DFT results

crystal, symmetry, case, method, remark, result
In6N4PAs, P3m1, -1% biaxial strain in the (0001) plane, PBEsol, doubtful, strain energy per atom 2.147 meV atom⁻¹
TiNi2Si6, Immm, -1% biaxial strain parallel to (010), MACE-MPA-0 (machine-learned potential), -, strain energy per atom 1.109 meV atom⁻¹; mean in-plane stress σ∥ (positive = tensile) -1.267 GPa
tetragonal MoB, -, uniaxial [001] strain of +3%, PET-OMat-S (machine-learned potential), -, strain energy per atom 9.599 meV atom⁻¹; applied uniaxial stress (σ > 0 for tension) 9.390 GPa
RuCu3Al8, C222, +3.6% biaxial strain in the (010) plane, PBEsol, doubtful, strain energy per atom 16.16 meV atom⁻¹
ordered In0.5Al0.5As, P3m1, -2% biaxial strain parallel to (11-20), LAK, -, strain energy per atom 9.255 meV atom⁻¹; mean in-plane stress σ∥ (positive = tensile) -2.786 GPa
Fe3Co4Pd, Pm, +1.5% biaxial strain in the (001) plane, EAM (force field), -, strain energy per atom 2.158 meV atom⁻¹; mean in-plane stress σ∥ (positive = tensile) 2.008 GPa
ordered RuGe0.5Si0.5, P2_1, "+2.4% (010) biaxial strain, out-of-plane dimension fixed", PET-OMAD-S+D3(BJ) (machine-learned potential), -, strain energy per atom 19.43 meV atom⁻¹; mean in-plane stress σ∥ (positive = tensile) 9.332 GPa
Co3Pt2Cu, C2/m, "-2.25% biaxial strain in the (001) plane, other dimensions held", MACE-MPA-0 (machine-learned potential), -, strain energy per atom 20.95 meV atom⁻¹; mean in-plane stress σ∥ (positive = tensile) -12.31 GPa
ZrSn2S4Se2, Cm, uniaxial [010] strain of +0.8%, PET-OMat-S+D3(BJ) (machine-learned potential), -, strain energy per atom 0.438 meV atom⁻¹; applied uniaxial stress (σ > 0 for tension) 0.765 GPa
NaScS2, R-3m, "+3% strain along the [11-20] axis, no transverse cell relaxation", SevenNet-0+D3(BJ) (machine-learned potential), -, strain energy per atom 5.697 meV atom⁻¹; applied uniaxial stress (σ > 0 for tension) 3.062 GPa
Sr3GeO, Pnma, +0.75% biaxial strain parallel to (001), CHGNet 0.3.0+D3(BJ) (machine-learned potential), -, strain energy per atom 0.398 meV atom⁻¹; mean in-plane stress σ∥ (positive = tensile) 0.372 GPa
Nb7Ru, Im-3m, uniaxial [001] strain of +1.5%, MACE-MPA-0 (machine-learned potential), -, strain energy per atom 3.156 meV atom⁻¹; applied uniaxial stress (σ > 0 for tension) 3.841 GPa